DFT results

According to r2SCAN+rVV10, NaBaSeF in P4/nmm has a magnitude of CQ(Ba) of 39.8 MHz, a highest ν_NQR(Ba) of 19.9 MHz, a main component Vzz of the EFG tensor at Se of 1.00 ×10²¹ V/m², a quadrupole asymmetry parameter for selenium of 0.00, a main component Vzz of the EFG tensor at F of -0.053 ×10²¹ V/m² and a quadrupole asymmetry parameter for fluorine of 0.00.